LDA predicts that trigonal Sn2Be2SSe3 (space group No. 156) (remark: doubtful: the gap is so narrow that the bands may be crossed or inverted) has a calculated smallest direct gap of 0.438 eV.
TM predicts that Zr2ZnAl (space group I4/mmm) has a volume of 18 Å³/atom.
PBEsol gives orthorhombic magnesium metastannate (MgSnO3) (space group No. 63) a density of 5.841 g/cm³, a mean distance to the nearest neighbour of 2.067 Å, a lattice constant a of 3.005 Å, a lattice constant b of 9.797 Å, a lattice constant c of 7.379 Å and a mean distance from Sn to its 6 nearest neighbours of 2.081 Å.
MS1 predicts that rhombohedral TaIrCoAl (space group No. 160) (remark: doubtful) has a hole mass (harmonic mean over directions) of 1.720 m_e.
r2SCAN+D3(BJ) gives hexagonal ordered W0.5Mo0.5S2 (space group No. 187) (-3% uniaxial strain along [11-20]) a lowest optical phonon at the zone centre (negative if imaginary) of 29.09 cm⁻¹.
PBE0 gives triclinic As3P (space group No. 2) a calculated band gap of 0.9 eV.
PBEsol predicts that triclinic Te5Se (space group No. 1) has a bulk modulus of 35 GPa.
r2SCAN predicts that In2Ga3NAs4 (space group R3m) has a lattice constant a of 3.975 Å, a lattice constant c of 48.84 Å, a density of 5.608 g/cm³, a mean distance to the nearest neighbour of 2.343 Å, a shortest distance from In to its first shell of neighbours of 2.362 Å and a longest distance from In to its first shell of neighbours of 2.651 Å.
r2SCAN gives rhombohedral Cu2AlGa3O8 (space group No. 166) an energy of formation of -1.8 eV/atom.
HSE06 gives tetragonal LaAu2Sn2 (space group No. 139) a volume of 24 Å³/atom.
HISS+SOC predicts that ScNbSn (space group P4/nmm) has a calculated band gap of 0.0 eV.
PBEsol+SOC gives orthorhombic Ni2CuAgC8N8 (space group No. 38) (remark: doubtful: the run may have ended in a false, metastable or unconverged electronic or spin state) a largest spin moment on one atom of 0.490 μB.
PET-MAD-S 1.6 (machine-learned potential) predicts that monoclinic La6Te4SO (space group No. 12) has a lowest optical phonon at the zone centre (negative if imaginary) of 49.09 cm⁻¹.
PBEsol predicts that rhombohedral ordered In0.2Ga0.8Sb (space group No. 160) (+2.4% biaxial strain in the (0001) plane) has an energy relative to the unstrained cell of 10.25 meV/atom and a mean in-plane stress, positive in tension of 2.248 GPa.
PBEsol gives tetragonal ZnAl2SnN4 (space group No. 82) (remark: without LO-TO splitting) a top optical phonon of 705 cm-1.
HSE06 gives triclinic Mg3HgZn2S2Se4 (space group No. 1) a volume of 24 Å³/atom.
PET-OMat-S (machine-learned potential) predicts that tetragonal ordered Hf0.75Ti0.25C (space group No. 139) has a volume of 12 Å³/atom.
HSE06 gives orthorhombic Fe4PtNi (space group No. 65) a net moment of 2.3 μB/atom.
PBEsol predicts that tetragonal CsKRb2Li4Te4 (space group No. 107) (-0.75% biaxial strain in the (001) plane) has an energy relative to the unstrained cell of 0.376 meV/atom and a mean in-plane stress, positive in tension of -0.257 GPa.
rVV10 predicts that monoclinic TiPt3S3Se5 (space group No. 6) has a lowest optical phonon at the zone centre (negative if imaginary) of -27.77 cm⁻¹.
MACE-MPA-0 (machine-learned potential) gives tetragonal Sc3Pd2Ru (space group No. 123) a bulk modulus of 114 GPa.
TASK predicts that orthorhombic OsAs4 (space group No. 20) (remark: doubtful) has a mean electron mass of 0.60 m_e.
PBEsol gives trigonal HfTiSn2C4 (space group No. 156) (-2% biaxial strain in the (11-20) plane) a volume of 15 Å³/atom.
MACE-MPA-0 (machine-learned potential) gives ZnTeO4 (space group P2/c) (+2.4% biaxial strain in the (010) plane) (remark: without LO-TO splitting) a top optical phonon of 671 cm-1.
LDA gives rhombohedral tellurium (Te) (space group No. 148) (remark: doubtful: it relaxed to a cell whose proportions differ from the given one's by over 8%) an energy relative to the P3121 structure of 36.61 meV/atom.
MACE-MPA-0 (machine-learned potential) predicts that Ag2In2Sb (space group P-3m1) has a lowest optical phonon at the zone centre (negative if imaginary) of 50.52 cm⁻¹.
r2SCAN predicts that TiRhNiAl (space group F-43m) has a density of states within about 0.2 eV of the Fermi level of 0.817 states/eV per atom, a mean Fermi velocity of 2.958 10⁵ m/s, a Drude plasma energy (mean over directions) of 3.939 eV and a resistivity times mean free path, ρλ (mean over directions) of 10.10 10⁻¹⁶ Ω m².
HISS gives hexagonal SrAg2Al3 (space group No. 191) (on the lattice of SrPd2Al3) a lowest optical phonon at the zone centre (negative if imaginary) of 113.2 cm⁻¹.
PET-OMat-S (machine-learned potential) predicts that tetragonal IrPtCu2 (space group No. 99) has a shear modulus (Hill average) of 85.69 GPa, a Young's modulus (Hill average) of 225.2 GPa, an elastic constant C11 of 345.8 GPa, an elastic constant C12 of 130.5 GPa, an elastic constant C13 of 167.6 GPa and an elastic constant C33 of 223.7 GPa.
r2SCAN gives rhombohedral KRb2InCl6 (space group No. 148) (on the lattice of Cs2KInCl6) a static permittivity of 7.
PET-MAD-S 1.6+D3(BJ) (machine-learned potential) predicts that rhombohedral CdBe6S7 (space group No. 160) has a volume of 15 Å³/atom.
r2SCAN gives D022 VNi3 (+3.38% shear strain between [100] and [001]) a lowest optical phonon at the zone centre (negative if imaginary) of 205.6 cm⁻¹.